Simulation summary

| crystal | system | method | remark | result |
|---|---|---|---|---|
| α-cristobalite SiO₂(101) surface with 4.9 single silanol groups per nm² | C atom (in C4H13N2Sn; bonded to 3 H and N; one of 4 alike) of the adsorbed product of the step O-Sn(NMe2)3* → O-SnH(NMe2)2* + MeN=CH2 (earlier: Sn(NMe2)4 binds at O-H and loses NMe2 as HNMe2), coverage 0.61 per nm² | r²SCAN on r²SCAN+rVV10 geometries | the product may have lower forms | Bader charge of C (ground state) 0.33 e; Bader charge of C (with the core hole, counting its charge) -0.78 e; adsorbate's gain of Bader electrons with the core hole (which overstates the charge transfer) 0.09; range of the initial-state C 1s shifts over the like atoms (highest less lowest) 0.46 eV |
| Ru(0001), with a quarter layer of O in hcp hollows (2×2) | C atom (bonded to 2 N, and to O of the surface) of intact adsorbed 1,3-dimethylimidazol-2-ylidene, coverage 0.99 per nm² | r²SCAN on r²SCAN+rVV10 geometries | a bond of the surface opens | Bader charge of C (ground state) 1.57 e; Bader charge of C (with the core hole, counting its charge) 0.28 e; adsorbate's gain of Bader electrons with the core hole (which overstates the charge transfer) 1.52 |